{"formula": "LaAlO3", "sg": "Pm-3m", "case": "on the lattice of LaGaO3", "xc": "HSE06 hybrid DFT", "calculated band gap [eV]": 4.71, "lab value": "unstrained LaAlO3 (perovskite): band gap = 5.6 eV (d-state bandgap)"}
{"formula": "NbMnGaC", "sg": "#187", "xc": "TM", "remark": "doubtful: it includes the strain energy of another functional's geometry", "formation energy [eV/atom]": -0.37}
{"formula": "Fe₃Al₂Si", "sg": "#164", "xc": "DFT (PBEsol)", "volume [Å³/atom]": 11.0}
{"formula": "AgInSeTe", "sg": "#160", "case": "(0001) plane strained biaxially by +2.4%", "xc": "WC", "density of states within about 0.2 eV of the Fermi level [states/eV per atom]": 0.283}
{"formula": "MoRu₃Ni₂", "sg": "#38", "case": "[100] axis strained uniaxially by +2%", "xc": "r2SCAN+rVV10", "calculated band gap [eV]": 0.00}
{"formula": "Co₂PdCu₂", "sg": "#12", "xc": "DFT (PBEsol)", "formation energy [eV/atom]": 0.08}
{"formula": "Hf₄Pt₄BiSb₃", "sg": "#42", "xc": "HSE06+D3(BJ)", "density of states within about 0.4 eV of the Fermi level [states/eV per atom]": 0.411}
{"formula": "C₇H₅Br₂NO₂", "sg": "#2", "case": "[001] axis strained uniaxially by -3%", "xc": "HSE06+D3(BJ)", "calculated band gap [eV]": 3.78}
{"formula": "Ni₂MoGe₂Si₄", "sg": "#21", "xc": "mBEEF", "density of states within about 0.2 eV of the Fermi level [states/eV per atom]": 0.536}
{"formula": "zirconium trisulfide", "sg": "#63", "case": "pressurized to 4.5 GPa", "xc": "r2SCAN+D3(BJ)", "volume [Å³/atom]": 19.5}
{"formula": "PtZr₃S₆Se₂", "sg": "#166", "case": "[0001] axis strained uniaxially by +1.6%", "xc": "HSE06 hybrid DFT", "calculated smallest direct gap [eV]": 1.248, "energy relative to the unstrained cell [meV/atom]": 1.222, "uniaxial stress, positive in tension [GPa]": 1.116}
{"formula": "Mg₃WN₄", "sg": "#12", "case": "(001) plane strained biaxially by +1%", "xc": "DFT (PBEsol)", "hole mass (harmonic mean over directions) [m_e]": 0.748, "energy relative to the unstrained cell [meV/atom]": 0.973, "mean in-plane stress, positive in tension [GPa]": 1.366}
{"formula": "Mn₃Ni₂IrSi₆", "sg": "#12", "xc": "DFT (PBEsol)", "elastic Debye temperature [K]": 456.8}
{"formula": "Pb₄CdS₃Se₂", "sg": "#160", "case": "(11-20) plane strained biaxially by -0.75%", "xc": "HSE06 hybrid DFT", "calculated smallest direct gap [eV]": 0.956, "energy relative to the unstrained cell [meV/atom]": 0.862, "mean in-plane stress, positive in tension [GPa]": -0.649}
{"formula": "Sc₃GeN₂", "sg": "#194", "case": "pressurized to 6 GPa", "xc": "DFT-LDA", "density of states within about 0.4 eV of the Fermi level [states/eV per atom]": 0.202}
{"formula": "Pb₄CdTe₅", "sg": "#139", "xc": "LAK", "calculated band gap [eV]": 0.59}
{"formula": "C₆H₁₄N₂", "sg": "#14", "case": "(001) plane strained biaxially by +1.5%", "xc": "HSE06+D3", "longest distance from C to its first shell of neighbours [Å]": 1.105}
{"formula": "Mg₂Hg₃Zn₂Te₇", "sg": "#160", "case": "(10-10) plane strained biaxially by -2.25%", "xc": "SevenNet-0+D3(BJ) (machine-learned potential)", "energy relative to the unstrained cell [meV/atom]": 5.024, "mean in-plane stress, positive in tension [GPa]": -1.111}
{"formula": "lithium aluminum disulfide", "sg": "#122", "xc": "HSE06 hybrid DFT", "density [g/cm³]": 2.063, "mean distance to the nearest neighbour [Å]": 2.302, "lattice constant a [Å]": 5.563, "lattice constant c [Å]": 10.20, "mean distance from the Li site to its 4 nearest neighbours [Å]": 2.438}
{"formula": "Mg₇CdSi₄", "sg": "#215", "case": "applied [110]–[001] shear of +0.75%", "xc": "r2SCAN meta-GGA", "mean distance to the nearest neighbour [Å]": 2.728, "shortest distance from Si to its first shell of neighbours [Å]": 2.709, "longest distance from Si to its first shell of neighbours [Å]": 2.775}
{"formula": "chromium trifluoride", "sg": "#221", "xc": "optB86b-vdW+U", "calculated band gap [eV]": 0.00}
{"formula": "C₂Cl₄N₃P", "sg": "#63", "case": "(010) plane strained biaxially by -0.75%", "xc": "HSE06+D3", "calculated smallest direct gap [eV]": 4.966, "energy relative to the unstrained cell [meV/atom]": 0.210, "mean in-plane stress, positive in tension [GPa]": -0.103}
{"formula": "molybdenum", "sg": "#194", "xc": "LAK", "density of states within about 0.2 eV of the Fermi level [states/eV per atom]": 1.027, "mean Fermi velocity [10⁵ m/s]": 5.594, "energy relative to the bcc structure [meV/atom]": 508.4}
{"formula": "LaZnPTe", "sg": "R-3m", "xc": "r2SCAN+D3(BJ)", "formation energy [eV/atom]": -1.04}
{"formula": "Ba₅Mg", "sg": "#65", "xc": "r2SCAN+SOC", "density of states within about 0.2 eV of the Fermi level [states/eV per atom]": 1.270, "energy relative to the C2/m structure [meV/atom]": 19.85}
{"formula": "Co5CuAl4", "sg": "P4/mmm", "xc": "r2SCAN-L", "density of states within about 0.2 eV of the Fermi level [states/eV per atom]": 0.608}
{"formula": "Hf₅RhRu₄", "sg": "#123", "case": "(001) plane strained biaxially by -2%", "xc": "r2SCAN meta-GGA", "mean in-plane stress, positive in tension [GPa]": -7.982}
{"formula": "PtAg₃", "sg": "#194", "case": "relaxed from Cmcm", "xc": "HSE06 hybrid DFT", "volume [Å³/atom]": 18.6}
{"formula": "Zr₃VIn₂C₂", "sg": "#156", "xc": "WC", "calculated band gap [eV]": 0.00}
{"formula": "Ba₄Cu₂Au", "sg": "#1", "case": "ordered variant in Cm", "xc": "r2SCAN meta-GGA", "density of states within about 0.4 eV of the Fermi level [states/eV per atom]": 0.801, "energy relative to the C2/m order [meV/atom]": -15.42}
{"formula": "PbSnS₂", "sg": "#38", "xc": "evGW@r2SCAN", "remark": "doubtful: the k-points may have missed a band edge, or a crossing of bands", "calculated smallest direct gap [eV]": 1.653}
{"formula": "Sc₃InO", "sg": "#221", "case": "[111] axis strained uniaxially by +1.5%", "xc": "HSE06 hybrid DFT", "calculated band gap [eV]": 0.00}